Calculated properties

gas-phase dissociative electron attachment e⁻ + Si(nPr)F3 → SiF3⁻ + nPr
functional: r²SCAN-D4//ωB97X-D3(BJ)
remark: not checked against measurements
thermochemical threshold energy at 0 K: 1.70 eV

the gas-phase dissociative ionization e⁻ + Fe(CO)(NO)2 → Fe(CO)(NO) + NO⁺ + 2 e⁻
functional: PBE0-D3(BJ)//ωB97X-D3(BJ)
remark: not checked against measurements
thermochemical threshold energy at 0 K: 11.65 eV

gas-phase electron-impact dissociative ionization e + FeOF → FeF⁺ + O + 2e
functional: B2GP-PLYP-D3(BJ)//ωB97X-D3(BJ)
remark: not checked against measurements; a ground state's spin is unsure
thermochemical threshold energy at 0 K: 12.64 eV

the gas-phase dissociative ionization e⁻ + WCl5(OMe2) → WCl4(OMe2)⁺ + Cl + 2 e⁻
functional: ωB97M-V//ωB97X-D3(BJ)
remark: not checked against measurements
thermochemical threshold energy at 0 K: 10.21 eV

the gas-phase dissociative electron attachment e⁻ + Zr(O)H → ZrH⁻ + O
functional: PBE0-D3(BJ)//ωB97X-D3(BJ)
remark: not checked against measurements
thermochemical threshold energy at 0 K: 7.09 eV

gas-phase dissociative electron attachment e⁻ + AsH2(NMe2) → AsH(NMe2) + H⁻
functional: CCSD(T)//ωB97X-D3(BJ)
remark: not checked against measurements
thermochemical threshold energy at 0 K: 2.15 eV

gas-phase electron-impact dissociative ionization e + C2F2 → C2F⁺ + F + 2e, parent molecule: difluoroacetylene
functional: B2GP-PLYP-D3(BJ)//ωB97X-D3(BJ)
remark: this method's mean absolute error is over its lab check's limit
thermochemical threshold energy at 0 K: 16.58 eV

the gas-phase dissociative ionization e⁻ + Zn(CH2tBu)Cl → ZnCl⁺ + CH2tBu + 2 e⁻
functional: r²SCAN-D4//ωB97X-D3(BJ)
remark: not checked against measurements
thermochemical threshold energy at 0 K: 12.04 eV

the gas-phase dissociative ionization e⁻ + CoCl2(OH2) → CoCl(OH2) + Cl⁺ + 2 e⁻
functional: PBE0-D3(BJ)//ωB97X-D3(BJ)
remark: not checked against measurements
thermochemical threshold energy at 0 K: 16.81 eV

formation of the PBr2⁺/O⁻ ion pair in electron collisions with free POBr2 molecules
functional: B2GP-PLYP-D3(BJ)//ωB97X-D3(BJ)
remark: not checked against measurements
thermochemical threshold energy at 0 K: 11.82 eV

gas-phase dissociative electron attachment e⁻ + Mo(CO)2(CNMe) → Mo(CO)(CNMe)⁻ + CO, CNMe: methyl isocyanide
functional: r²SCAN-D4//ωB97X-D3(BJ)
remark: not checked against measurements
thermochemical threshold energy at 0 K: 1.51 eV

the gas-phase dissociative electron attachment e⁻ + C2F5Br → C2F5⁻ + Br, parent molecule: bromopentafluoroethane
functional: PBE0-D3(BJ)//ωB97X-D3(BJ)
remark: not checked against measurements
thermochemical threshold energy at 0 K: 1.20 eV

gas-phase ion-pair formation e⁻ + PEt2 → PEt⁻ + C2H5⁺ + e⁻
functional: PBE0-D3(BJ)//ωB97X-D3(BJ)
remark: not checked against measurements
thermochemical threshold energy at 0 K: 10.22 eV

CF3OCF2 + F⁻ channel of DEA to gaseous CF3OCF3, parent molecule: bis(trifluoromethyl) ether
functional: B2GP-PLYP-D3(BJ)//ωB97X-D3(BJ)
remark: not checked against measurements
thermochemical threshold energy at 0 K: 1.91 eV

electron-induced ion-pair dissociation of gaseous InCl2(OSiH3) into the InCl2⁻ anion and a rearranged SiH3O⁺ cation
functional: ωB97M-V//ωB97X-D3(BJ)
remark: not checked against measurements
thermochemical threshold energy at 0 K: 6.48 eV

gas-phase dissociative ionization e⁻ + Ir(C5Me5)(C2H4)2 → Ir(C2H4)2 + C5Me5⁺ + 2 e⁻
functional: ωB97M-V//ωB97X-D3(BJ)
remark: not checked against measurements
thermochemical threshold energy at 0 K: 10.73 eV

gas-phase electron-impact dissociative ionization e + NHBr → NH⁺ + Br + 2e
functional: ωB97M-V//ωB97X-D3(BJ)
remark: not checked against measurements; a ground state's spin is unsure
thermochemical threshold energy at 0 K: 15.53 eV

gas-phase electron-impact dissociative ionization e + CF3SF5 → SF5CF2⁺ + F + 2e, parent molecule: trifluoromethylsulfur pentafluoride
functional: B2GP-PLYP-D3(BJ)//ωB97X-D3(BJ)
remark: not checked against measurements
thermochemical threshold energy at 0 K: 14.24 eV

the gas-phase dissociative electron attachment e⁻ + SnEt2Cl → SnEtCl⁻ + C2H5
functional: r²SCAN-D4//ωB97X-D3(BJ)
remark: not checked against measurements
thermochemical threshold energy at 0 K: -0.16 eV

gas-phase dissociative electron attachment e⁻ + Ru(MeCp)H → RuH⁻ + MeCp
functional: ωB97M-V//ωB97X-D3(BJ)
remark: not checked against measurements; spin-contaminated
thermochemical threshold energy at 0 K: 3.06 eV

dissociative electron ionisation of an isolated ZrCl3(NH2) molecule into ZrCl3⁺, neutral NH2 and 2 outgoing electrons
functional: B2GP-PLYP-D3(BJ)//ωB97X-D3(BJ)
remark: not checked against measurements
thermochemical threshold energy at 0 K: 12.10 eV

dissociative electron ionisation of isolated Ni(C2H4)(CO)2 (products: Ni(C2H4)(CO), CO⁺, 2 e⁻)
functional: PBE0-D3(BJ)//ωB97X-D3(BJ)
remark: not checked against measurements
thermochemical threshold energy at 0 K: 15.66 eV

the gas-phase dissociative ionization e⁻ + SbHF2 → SbF2⁺ + H + 2 e⁻
functional: PBE0-D3(BJ)//ωB97X-D3(BJ)
remark: not checked against measurements
thermochemical threshold energy at 0 K: 11.30 eV

gas-phase ion-pair formation e⁻ + TaCl4(NHtBu) → TaCl4⁻ + NHtBu⁺ (rearranged) + e⁻
functional: r²SCAN-D4//ωB97X-D3(BJ)
remark: not checked against measurements; a ground state's spin is unsure
thermochemical threshold energy at 0 K: 6.70 eV

gas-phase dissociative ionization e⁻ + Hthd → (CH3)2CC(OH)CHC(O)C(CH3)3 + CH3⁺ + 2 e⁻, parent molecule: 2,2,6,6-tetramethyl-3,5-heptanedione (enol)
functional: PBE0-D3(BJ)//ωB97X-D3(BJ)
thermochemical threshold energy at 0 K: 12.96 eV

gas-phase dissociative ionization e⁻ + RhCp(thf) → Rh(thf) + Cp⁺ + 2 e⁻, thf: tetrahydrofuran
functional: PBE0-D3(BJ)//ωB97X-D3(BJ)
remark: not checked against measurements; a ground state's spin is unsure
thermochemical threshold energy at 0 K: 11.72 eV

the gas-phase dissociative electron attachment e⁻ + Te(SMe)2 → Te(SMe) + SMe⁻
functional: CCSD(T)//ωB97X-D3(BJ)
remark: not checked against measurements
thermochemical threshold energy at 0 K: 0.31 eV

gas-phase ion-pair formation e⁻ + Al(CH2tBu)Cl2 → AlCl2⁻ + CH2tBu⁺ (rearranged) + e⁻
functional: B2GP-PLYP-D3(BJ)//ωB97X-D3(BJ)
remark: not checked against measurements
thermochemical threshold energy at 0 K: 7.59 eV

gas-phase ion-pair formation e⁻ + Hhfac → CF3CCHC(O)CF3⁺ (rearranged) + OH⁻ + e⁻, parent molecule: hexafluoroacetylacetone (enol)
functional: r²SCAN-D4//ωB97X-D3(BJ)
remark: not checked against measurements
thermochemical threshold energy at 0 K: 11.80 eV

gas-phase dissociative electron attachment e⁻ + Mo(NtBu)(NH2) → Mo(NtBu)⁻ + NH2
functional: B2GP-PLYP-D3(BJ)//ωB97X-D3(BJ)
remark: not checked against measurements; spin-contaminated
thermochemical threshold energy at 0 K: 3.44 eV

formation of the SbO2⁺/Cl⁻ ion pair in electron collisions with free SbO2Cl molecules
functional: PBE0-D3(BJ)//ωB97X-D3(BJ)
remark: not checked against measurements; a ground state's spin is unsure
thermochemical threshold energy at 0 K: 8.95 eV

gas-phase electron-impact dissociative ionization e + FSO3H → HOSFO⁺ + O + 2e, parent molecule: fluorosulfonic acid
functional: CCSD(T)//ωB97X-D3(BJ)
remark: not checked against measurements
thermochemical threshold energy at 0 K: 15.59 eV